Calculated properties

We ran DFT (r2SCAN) on Ru substitution for Ti at the (131) TB of C54 TiSi2 (replacing Ti at 0.4 Å from the GB plane, one solute per 0.73 nm² of boundary, axes chosen so that a < b < c) (remark: not checked against measurements) and found that its energy change on moving the solute from a substitutional site in bulk TiSi2 to the segregation site is 0.09 eV.
When Al incorporated at one Si lattice site in the surface plane of CoSi(100) with mixed Co–Si termination is calculated with RPBE on rescaled rev-vdW-DF2 geometries (remark: the same calculation in rev-vdW-DF2 missed its lab check on pure metals; the clean slab may be magnetic), the ΔE_sub (Al from Al(s), Si to Si(s)) is 0.22 eV.
We ran rev-vdW-DF2 on HfCp2Me2 adsorbed on bare β-Mo2N(001) (not dissociated, surface concentration 0.69E14 cm-2) (remark: partly dissociated, with a bond stretched by over 18%; the surface is metastable, as it has a lower form) and found that its minimum Hf-Mo distance between adsorbate Hf and surface Mo is 2.89 Å.
When Co(EtCp)2 adsorbed on Al/Co-terminated CoAl(110) precovered with 1.9 CH3CH(CH2)CH3 per nm² (1.6 nm² cell) is calculated with rev-vdW-DF2 (remark: the program warned about an electronic state), the nearest surface Co distance from adsorbate C is 2.09 Å, the nearest surface Al distance from adsorbate C is 2.38 Å, the nearest surface Co distance from adsorbate H is 1.69 Å, the longest C–C bond in the adsorbed species is 1.53 Å, the longest Co–C bond in the adsorbed species is 2.31 Å and the intra-adsorbate C–H bond length is 1.19 Å.
When interstitial S inside the layer in free-standing monolayer WS2 (2H) under 2% biaxial tension is calculated with rev-vdW-DF2 (remark: the same atoms are lower as another defect; one charge is never the lowest in HSE06 (negative U); such values missed their lab check), the trap level Et − Ev (0/-) is 2.00 eV, the trap depth Ec − Et (0/-) is -0.55 eV and the ε(0/-1) − E_vac is -3.86 eV.
We ran transition-state theory on optB88-vdW//r2SCAN+rVV10 on the reaction O-H* + SiH2(NEt2)2 → O-SiH2(NEt2)* + HNEt2 (SiH2(NEt2)2 = bis(diethylamino)silane) on amorphous SiO2 with 4.1 OH per nm² (1.45 nm² cell, gas at 10 Pa) (remark: r2SCAN+rVV10 missed its lab check on sticking probabilities; one patch of a glass that a learned potential made; the reference surface relaxed to a lower form; the slab has a lower form) and found that its Arrhenius activation energy of the reaction from the adsorbed state at 250 °C is 0.36 eV, its common logarithm of the forward reaction rate coefficient (per second, from the adsorbed state) at 250 °C is 8.0, its log10 kr (reverse reaction, kr in s⁻¹) at 250 °C is 5.4 and its decadic logarithm of the reaction probability per incident molecule at 250 °C is 0.0.
When a 4-atom Pd cluster on a single sheet of h-BN (minimum-energy configuration found, non-reacted with the surface) is calculated with r2SCAN+rVV10 (remark: this method missed its lab check; this method wrongly makes the bulk metal magnetic), the ΔE per atom relative to bulk metal is 2.10 eV.
When TiAl(110) (γ phase, Al termination) with F on one top-plane Al site (indexed on the four-atom unit cell, F moves off-site on relaxation) is calculated with rev-vdW-DF2 (remark: this method missed its lab check on pure metals), the incorporation energy of F in place of Al (F supplied by gaseous HF minus ½ H2, displaced atom going to crystalline Al) is -0.46 eV and the energy of segregation from the corresponding site 5.5 Å deep to this site (negative if favorable) is -2.03 eV.